First-principles data

r²SCAN run on CaAu2Sb in Pmmm finished: stiffness coefficient c11 = 61.6 GPa, stiffness coefficient c12 = 33.6 GPa, stiffness coefficient c13 = 27.8 GPa, stiffness coefficient c22 = 157 GPa, stiffness coefficient c23 = 89.0 GPa, stiffness coefficient c33 = 147 GPa
r²SCAN run on LiCl in P6_3mc finished: stiffness coefficient c11 = 38.9 GPa, stiffness coefficient c12 = 21.4 GPa, stiffness coefficient c13 = 19.1 GPa, stiffness coefficient c33 = 39.3 GPa, stiffness coefficient c44 = 9.2 GPa
r²SCAN run on Sc3Pt4 in R-3 finished: stiffness coefficient c15 = 1.2 GPa
r²SCAN run on Sc4Sb2N in I4/mmm finished: stiffness coefficient c11 = 174 GPa, stiffness coefficient c12 = 41.0 GPa, stiffness coefficient c13 = 54.2 GPa, stiffness coefficient c33 = 184 GPa, stiffness coefficient c44 = 29.3 GPa, stiffness coefficient c66 = 69.1 GPa